[DFT (r2SCAN)] Ti3TaNb2W3Al3 [Imm2], +2% biaxial strain in the (001) plane: minimum optical phonon frequency ω_min at the Γ point (imaginary modes negative) = 73.17 1/cm
[TPSS] C3CdN6Sr2 [C2/m] (remark: doubtful: it includes the strain energy of another functional's geometry): mixing enthalpy with respect to R-3m CdCN2 and R-3m SrCN2 = 10.30 meV atom⁻¹
[r²SCAN+D3(BJ)] ScTi5W2Zn4 [I4/mmm]: average DOS within approximately ±0.4 eV of the Fermi level = 0.788 states/eV per atom, spin polarization near the Fermi level = -4.12 %, largest single-site spin moment (m_max) = 1.004 Bohr magnetons
[DFT (r2SCAN)] InMo2Sn3 [Fmm2]: average DOS within approximately ±0.2 eV of the Fermi level = 0.580 states/eV per atom